Task: estimate the G0W0@ωB97X-D3(BJ)//ωB97X-D3(BJ) result for gaseous GaMe(vinyl) (name: methyl(vinyl)gallium) (remark: not checked against measurements).
Answer: ionisation energy of occupied level 13, counted from the highest, degenerate levels grouped 25.7 eV and ionisation energy of occupied level 14, counted from the highest, degenerate levels grouped 25.8 eV